First-principles data

| crystal | case | method | remark | result |
|---|---|---|---|---|
| 4H-SiC(0001) with one hydrogen atom on every top Si atom | reaction Si-H* + WF6 → Si-WF5* + HF (ligand exchange on a hydrogen-ended surface), lateral cell size 0.98 nm² | transition-state theory on RPBE//r²SCAN+rVV10 | not checked against measurements; a lower path may exist; on the hexagonally stacked one of this polytype's two terraces | common logarithm of the reaction rate in s⁻¹ per open site under 1 Torr of reactant gas at 100 °C -48.3; common logarithm of the reaction rate in s⁻¹ per open site under 1 Torr of reactant gas at 200 °C -37.7; common logarithm of the reaction rate in s⁻¹ per open site under 1 Torr of reactant gas at 300 °C -30.7; common logarithm of the reaction rate in s⁻¹ per open site under 1 Torr of reactant gas at 400 °C -25.8 |
| α-cristobalite SiO2(101) surface with 4.9 single silanol groups/nm² | reaction O-ZnCl* + H2O → O-Zn(OH)* + HCl (co-reactant's ligand exchange; following O-H* + ZnCl2 → O-ZnCl* + HCl; the grafted Zn is bonded to one O and one OH of the surface), lateral cell size 1.63 nm² | transition-state theory on RPBE//r²SCAN+rVV10 | r2SCAN+rVV10 missed its lab check on barriers | common logarithm of the reaction rate in s⁻¹ per open site under 1 Torr of reactant gas at 200 °C -6.9; common logarithm of the reaction rate in s⁻¹ per open site under 1 Torr of reactant gas at 300 °C -5.4; common logarithm of the reaction rate in s⁻¹ per open site under 1 Torr of reactant gas at 400 °C -4.3; log10(kf/s⁻¹) at 100 °C starting from the adsorbed pre-reaction complex -5.4; log10(kf/s⁻¹) at 200 °C starting from the adsorbed pre-reaction complex -1.7; log10(kf/s⁻¹) at 300 °C starting from the adsorbed pre-reaction complex 0.7 |
| bare GaAs(001)-c(4×4)α | reaction H2O(g) → OH* + H* (dissociative adsorption; OH goes to the Ga atom and H to the As atom) at the two atoms of one dimer (bare Ga and bare As), site: central dimer of a block, cell area: 1.28 nm² | transition-state theory on rev-vdW-DF2//r²SCAN+rVV10 | r2SCAN+rVV10 missed its lab check on barriers | common logarithm of the barrier-crossing frequency per free site, in s⁻¹, from the gas at 1 Torr and 400 °C -2.7; common logarithm of the barrier-crossing frequency per free site, in s⁻¹, from the gas at 1 Torr and 550 °C -1.7; common logarithm of the barrier-crossing frequency per free site, in s⁻¹, from the gas at 1 Torr and 700 °C -1.0; lg(k/s⁻¹), adsorbed state → TS, at 400 °C 3.4; lg(k/s⁻¹), adsorbed state → TS, at 550 °C 5.0; lg(k/s⁻¹), adsorbed state → TS, at 700 °C 6.0 |
| (0001) face of beta-Si3N4 bearing 6.0 fluorine atoms and 6.0 NH groups per square nanometer | etch step (*N)2(*NH)SiF + HF(g) → (*N)(*NH)SiF2 + *NH (HF breaking the Si-N back bond (to *N)), 1.50 nm² slab model | transition-state theory on HSE06-D3(BJ)//r²SCAN+rVV10 with a CCSD(T) cluster correction | r2SCAN+rVV10 missed its lab check on barriers | log10 of the elementary-step rate per free surface site in s⁻¹ from the gas at p = 1 Torr and T = 25 °C -17.2; log10 of the elementary-step rate per free surface site in s⁻¹ from the gas at p = 1 Torr and T = 250 °C -9.0; log10 of the elementary-step rate per free surface site in s⁻¹ from the gas at p = 1 Torr and T = 600 °C -4.5 |
| Ge(111) surface with each topmost Ge atom bonded to one H atom | etch step (*Ge)Ge(OH)3 + HCl(g) → *GeH + GeCl(OH)3(g) (HCl breaking the last Ge-Ge back bond), 1.25 nm² slab model | transition-state theory on RPBE//r²SCAN+rVV10 | r2SCAN+rVV10 missed its lab check on barriers | log10 of the elementary-step rate per free surface site in s⁻¹ from the gas at p = 1 Torr and T = 25 °C -25.5; log10 of the elementary-step rate per free surface site in s⁻¹ from the gas at p = 1 Torr and T = 250 °C -13.9; log10 of the elementary-step rate per free surface site in s⁻¹ from the gas at p = 1 Torr and T = 600 °C -7.7 |
| (111)-oriented silver with a clean surface | etch step CH3F(g) → CH3 (on 2 Ag) + F (on 3 Ag) (CH3F breaking its C-F bond), A = 1.15 nm² per surface cell | transition-state theory on rev-vdW-DF2//r²SCAN+rVV10 | not checked against measurements | log10 of the gas-surface reaction rate per open site in s⁻¹ at 1 Torr and 25 °C, gas phase as the initial state -17.6; log10 of the gas-surface reaction rate per open site in s⁻¹ at 1 Torr and 250 °C, gas phase as the initial state -8.1; log10 of the gas-surface reaction rate per open site in s⁻¹ at 1 Torr and 600 °C, gas phase as the initial state -2.7; log10 of the rate coefficient in s⁻¹ for crossing the activation barrier from the adsorbed state, 25 °C -10.5; log10 of the rate coefficient in s⁻¹ for crossing the activation barrier from the adsorbed state, 250 °C -0.3 |
| clean (110)-oriented GaAs surface | reaction AsH3(g) → AsH2* + H* (dissociative adsorption; AsH2 goes to the Ga atom and H to the Bi atom) at two bonded surface atoms (bare Ga and bare Bi), lateral cell area of 1.35 nm² | transition-state theory on ωB97M-V//r²SCAN+rVV10 | r2SCAN+rVV10 missed its lab check on barriers | common logarithm of the barrier-crossing frequency per free site, in s⁻¹, from the gas at 1 Torr and 400 °C -2.9; common logarithm of the barrier-crossing frequency per free site, in s⁻¹, from the gas at 1 Torr and 550 °C -1.8; common logarithm of the barrier-crossing frequency per free site, in s⁻¹, from the gas at 1 Torr and 700 °C -1.0; lg(k/s⁻¹), adsorbed state → TS, at 400 °C 3.1; lg(k/s⁻¹), adsorbed state → TS, at 550 °C 4.9; lg(k/s⁻¹), adsorbed state → TS, at 700 °C 6.1 |
| AlN(000-1) covered with H | reaction SiH2Cl2(g) + H* → SiH2Cl* + HCl(g) (exchange with a surface group; the molecule's Cl atom bonds to the surface group's H atom, and the rest of the molecule stays on the surface) at a surface N atom, 3/4-monolayer H on the top-layer atoms, 1.00 nm² in-plane cell | transition-state theory on HSE06-D3(BJ)//r²SCAN+rVV10 | not checked against measurements; a higher saddle may lie on the way | common logarithm of the reaction rate in s⁻¹ per open site under 1 Torr of reactant gas at 1100 °C -3.3; common logarithm of the reaction rate in s⁻¹ per open site under 1 Torr of reactant gas at 1350 °C -2.4; common logarithm of the reaction rate in s⁻¹ per open site under 1 Torr of reactant gas at 1600 °C -1.8; log10(kf/s⁻¹) at 1100 °C starting from the adsorbed pre-reaction complex 2.1; log10(kf/s⁻¹) at 1350 °C starting from the adsorbed pre-reaction complex 3.9; log10(kf/s⁻¹) at 1600 °C starting from the adsorbed pre-reaction complex 5.2 |